{"compound": "t-hafnium oxide", "method": "rev-vdW-DF2", "remark": "doubtful: it includes the strain energy of another functional's geometry", "formation enthalpy [eV/atom]": -3.75, "measured": "HfO2 (phase not stated): formation enthalpy = -271.5 kcal/mol (298 K)"}
{"compound": "cadmium zinc telluride (Cd3ZnTe4)", "space_group": "Cm, monoclinic", "method": "revPBE+D3(BJ)", "remark": "doubtful: it includes the strain energy of another functional's geometry", "formation enthalpy [eV/atom]": -0.28}
{"compound": "GaAl3PSbAs2", "space_group": "Pm, monoclinic", "method": "r2SCAN+rVV10", "remark": "doubtful: it includes the strain energy of another functional's geometry", "formation enthalpy [eV/atom]": -0.45}
{"compound": "orthorhombic bismuth selenide", "method": "MACE-MPA-0 (machine-learned potential)", "formation enthalpy [eV/atom]": -0.39, "measured": "Bi2Se3 (R-3m): formation enthalpy = -139.95 kJ/mol, or -0.2901 eV/atom"}
{"compound": "zinc metatitanate", "space_group": "C2/m, monoclinic", "method": "MACE-MPA-0+D3(BJ) (machine-learned potential)", "formation enthalpy [eV/atom]": -2.50, "measured": "ZnTiO3 (R-3): formation enthalpy = -309.1 kcal/mol (298 K)"}
{"compound": "HfSnS2Se2", "space_group": "P2/m, monoclinic", "method": "PBE+D3(BJ)", "formation enthalpy [eV/atom]": -0.90}
{"compound": "WCrO6", "space_group": "Imma", "method": "r²SCAN", "formation enthalpy [eV/atom]": -1.76}
{"compound": "LaY2Se3", "space_group": "Immm", "method": "AM05", "remark": "doubtful: it includes the strain energy of another functional's geometry", "formation enthalpy [eV/atom]": -1.85}
{"compound": "aluminum indium oxide (Al3InO6)", "space_group": "R3, rhombohedral", "method": "RPBE", "remark": "doubtful: it includes the strain energy of another functional's geometry", "formation enthalpy [eV/atom]": -2.39}
{"compound": "Au-Tl-Ga compound Au2TlGa3", "space_group": "Fmm2, orthorhombic", "method": "PET-OMAD-S (machine-learned potential)", "formation enthalpy [eV/atom]": -0.07}
{"compound": "Fe-Co-Pt-Mn compound Fe2CoPt2Mn3", "space_group": "C2/m, monoclinic", "method": "GGA-PBE", "formation enthalpy [eV/atom]": 0.05}
{"compound": "Al6Sb2PAs3", "space_group": "Cm, monoclinic", "method": "GGA-PBE", "formation enthalpy [eV/atom]": -0.38}
{"compound": "scandium indium gallium nitride (Sc2InGaN4)", "space_group": "P2_1/m, monoclinic", "method": "PET-MAD-S 1.6 (machine-learned potential)", "formation enthalpy [eV/atom]": -1.11}
{"compound": "Bi2InSbTe6", "space_group": "Cm", "method": "PET-OMat-S+D3(BJ) (machine-learned potential)", "formation enthalpy [eV/atom]": -0.20}
{"compound": "HfPtS2Te2", "space_group": "Pm", "system": "sheet, 1 layer", "method": "r2SCAN+rVV10", "remark": "doubtful: it includes the strain energy of another functional's geometry", "formation enthalpy [eV/atom]": -0.77}
{"compound": "L10 NiZn", "method": "vdW-DF2", "remark": "doubtful: it includes the strain energy of another functional's geometry", "formation enthalpy [eV/atom]": -0.23}